DFT results

formula; symmetry; method; optical dielectric constant; lowest optical phonon frequency at Γ [cm^-1]; highest Γ-point phonon frequency including LO–TO splitting [cm^-1]
orthorhombic Al2 Er1 O6 Y1; Pmc21; r2SCAN; 3.81; 108; 765